Computed values

## In2TeSe in P4/mmm, at 3 GPa
DFT (PBEsol) results
remark: doubtful: the k-mesh, or the interpolation on it, may be too coarse
D(E) averaged from about 0.2 eV below to about 0.2 eV above EF: 0.492 states/eV per atom
⟨vF⟩: 7.168 10⁵ m/s

## Ba2SbI in P4/mmm, No. 123
DFT (PBE) results
remark: without LO-TO splitting
highest Γ-point phonon frequency: 108 cm-1

## ZrSe2 in P42/nmc, No. 137
DFT (PBE) results
V/N: 24.4 A^3/atom

## MgZn2Te3 in Imm2, +1% biaxial strain in the (001) plane
r2SCAN meta-GGA results
V/N: 30.5 A^3/atom

## moissanite-6H (SiC)
r2SCAN+D3(BJ) results
remark: doubtful: the k-points may have missed a band edge, or a crossing of bands
electron effective mass: 0.59 m_0
observed: electron mass 0.61 m_e (6H)

## body-centered tetragonal ZnO, -2.25% strain applied along the [100] axis
DFT (PBEsol) results
energy relative to the unstrained structure: 1.333 meV per atom
tension-positive uniaxial stress: -1.442 GPa

## TiGeO4 in Cmmm
HSE06 hybrid DFT results
calculated energy gap: 2.84 eV

## 2H-GaSb, [1-100]–[11-20] shear strain: +3.38%
r2SCAN+D3(BJ) results
energy relative to the unstrained structure: 3.672 meV per atom
shearing stress: 1.227 GPa

## Cs2S3 in Cmc21, No. 36, (010) biaxial strain, ε = +2%
DFT-LDA results
energy relative to the unstrained structure: 1.502 meV per atom
mean in-plane stress σ∥ (positive = tensile): 0.378 GPa

## In2Au in P-3m1, No. 164
DFT (PBE) results
E_form: -0.13 eV atom⁻¹
observed: In2Au (Fm-3m): formation enthalpy -18 kcal/mol (298.15 K)

## GeSiO4 in C2, No. 5, +1.2% strain applied along the [100] axis
DFT (PBE) results
cell parameter a: 9.118 Å
lattice constant b: 5.098 Å
length of lattice vector c: 8.479 Å
density ρ: 2.776 g cm⁻³
mean NN distance: 1.683 Å
distance from oxygen to the closest atom in its first coordination shell: 1.624 Å

## Pt3S2Se4 in C2/m, No. 12, C2/m ordering, 50% unlike pairs
PBE+D3(BJ) results
E_form: -0.40 eV atom⁻¹

## GaIn2Sc2N5 in Cm, No. 8, [100]–[010] shear strain: +3%
r2SCAN meta-GGA results
energy relative to the unstrained structure: 2.251 meV per atom
shearing stress: 1.995 GPa

## FeB-type LaSi in Pnma
r2SCAN meta-GGA results
E_form: -0.81 eV atom⁻¹
observed: formation enthalpy -130 kJ/mol (298 K)

## Ga3InP4 in R3m, No. 160, +1.2% strain applied along the [1-100] axis
DFT-LDA results
electron effective mass: 0.11 m_0

## CaZnO2 in R-3m, R-3m order with 38% unlike pairs
r2SCAN meta-GGA results
V/N: 11.6 A^3/atom

## Ti2Al3 in R-3m, No. 166
EAM (force field) results
compression modulus: 69 GPa

## ZnMgSe2 in P3m1, No. 156
DFT (PBEsol) results
V/N: 24.3 A^3/atom

## Al2PbTe4 in I422, No. 97
rev-vdW-DF2 results
minimum optical phonon frequency ω_min at the Γ point (imaginary modes negative): -33.88 cm-1

## GaAgCs2Cl6 in P-3m1, No. 164, +0.8% strain applied along the [0001] axis
SCAN results
electron effective mass: 0.78 m_0

## InZn2Zr in P4/mmm, No. 123
rSCAN results
remark: doubtful: it includes the strain energy of another functional's geometry
E_form: -0.36 eV atom⁻¹

## cubic perovskite AlLaO3
DFT (PBEsol) results
remark: doubtful: it includes the strain energy of another functional's geometry
E_form: -3.50 eV atom⁻¹
observed: La2Al2O6 (R-3c): formation enthalpy -3588 kJ/mol, or -3.7185 eV/atom (298 K)

## ZrTi3N4 in I4/mmm
r2SCAN meta-GGA results
remark: doubtful: it includes the strain energy of another functional's geometry
E_form: -1.91 eV atom⁻¹

## ScInN2 in P-4m2, No. 115
DFT (PBE) results
remark: without LO-TO splitting
highest Γ-point phonon frequency: 568 cm-1

## ilmenite-type TaLiO3
DFT (PBE) results
cell parameter a: 5.246 Å
length of lattice vector c: 14.45 Å
density ρ: 6.824 g cm⁻³
mean NN distance: 1.965 Å
distance from lithium to the closest atom in its first coordination shell: 2.162 Å
distance from Li to its farthest first-shell neighbor: 2.309 Å
observed: TaLiO3 (trigonal, R3c): density 7.45 g/cm³ (single crystal, 298 K)

## PCl3 in P63, No. 173
HSE06@PBE results
calculated smallest direct gap: 5.205 eV

## InScO3 in R32, No. 155, R32 ordering, 88% unlike pairs
DFT (PBEsol) results
remark: doubtful
hole effective mass (harmonic mean over directions): 1.808 m_0

## Pt2Si in P63/mmc, at 20 GPa
AM05 results
D(E) averaged from about 0.2 eV below to about 0.2 eV above EF: 0.442 states/eV per atom

## Si2CGe in Pmn21, No. 31, (001) biaxial strain, ε = -0.75%
PET-OMAD-S (machine-learned potential) results
energy relative to the unstrained structure: 1.104 meV per atom
mean in-plane stress σ∥ (positive = tensile): -1.621 GPa

## PbO in Fm-3m
r2SCAN+rVV10 results
remark: doubtful: it includes the strain energy of another functional's geometry
relative total energy (Pbcm phase taken as zero): 193.9 meV per atom

## ZrMg4Ca in P-6m2, No. 187
DFT (PBEsol) results
remark: doubtful: it includes the strain energy of another functional's geometry
E_form: 0.08 eV atom⁻¹

## InScYN3 in P3m1, No. 156
DFT (PBE) results
minimum optical phonon frequency ω_min at the Γ point (imaginary modes negative): 98.98 cm-1
average electronic part of the relative permittivity: 9.373